{"formula": "AgAuF2O4Sr4", "sg": "C2/m, no. 12", "xc": "HSE06", "density [g/cm³]": 5.396, "mean distance to the nearest neighbour [Å]": 2.262, "lattice constant a [Å]": 17.61, "lattice constant b [Å]": 3.928, "lattice constant c [Å]": 6.793, "β of the conventional cell [°]": 97.31}
{"formula": "V2Cr2GaSnC2", "sg": "P3m1", "case": "1 + 1 superlattice", "xc": "PBEsol", "formation energy [eV per atom]": -0.29}
{"formula": "SrAuPb2", "sg": "Cmcm", "xc": "WC", "density of states within about 0.4 eV of the Fermi level [states/eV per atom]": 0.415}
{"formula": "TaNb", "sg": "R-3m", "xc": "SevenNet-l3i5 (machine-learned potential)", "volume [Å³ per atom]": 18.8}
{"formula": "AsHgP", "sg": "I212121, no. 24", "xc": "PBEsol", "volume [Å³ per atom]": 23.5}
{"formula": "MoN4W", "sg": "P-6m2, no. 187", "case": "2/2 superlattice", "xc": "PBEsol+DMFT", "largest lasting moment of a d shell in the paramagnet [μB]": 0.071, "largest instantaneous moment of a d shell [μB]": 1.660}
{"formula": "Cr2ReTa4W", "sg": "Pmm2, no. 25", "xc": "PBEsol+DMFT", "largest lasting moment of a d shell in the paramagnet [μB]": 0.330, "largest instantaneous moment of a d shell [μB]": 1.952, "mass enhancement of the quasiparticles": 1.180}
{"formula": "Hf2IrPdSi2", "sg": "Pmc21, no. 26", "case": "1/1 superlattice", "xc": "LDA", "remark": "doubtful: it includes the strain energy of another functional's geometry", "formation energy [eV per atom]": -1.08}
{"formula": "Cd3S2Se", "sg": "Cc", "xc": "r2SCAN", "density [g/cm³]": 5.006, "lattice constant a [Å]": 7.308, "lattice constant c [Å]": 7.304, "β of the conventional cell [°]": 109.4, "mean distance from Cd to its 4 nearest neighbours [Å]": 2.585}
{"formula": "Cr2InMn3", "sg": "P4/mmm, no. 123", "xc": "HSE06", "calculated band gap [eV]": 0.00}
{"formula": "AsGaInSb", "sg": "P2221, no. 17", "xc": "LDA", "formation energy [eV per atom]": -0.15}
{"formula": "GaNi3Te2", "case": "2D sheet, 2L, θ = 180°, Te atop Ga", "xc": "r2SCAN+rVV10", "work function [eV]": 4.42}
{"formula": "AlB4Mg", "sg": "P6/mmm, no. 191", "case": "2/2 superlattice", "measured": "AlB4Mg (phase not stated): band gap 0 eV (a metal, no gap)", "xc": "r2SCAN", "calculated band gap [eV]": 0.00}
{"formula": "NiScZn", "sg": "Imma, no. 74", "xc": "PBEsol", "volume [Å³ per atom]": 14.6}
{"formula": "CNZr6", "sg": "P312, no. 149", "xc": "PET-OMAD-S (machine-learned potential)", "formation energy [eV per atom]": -0.76}
{"formula": "CrNa2Se4Ti", "sg": "P2/m, no. 10", "xc": "LDA", "density of states within about 0.4 eV of the Fermi level [states/eV per atom]": 0.507, "spin polarisation near the Fermi level [%]": 52.83, "largest spin moment on one atom [μB]": 3.088}